1. MnSeF [P3m1]: HSE06 calculated bandgap energy 0.00 eV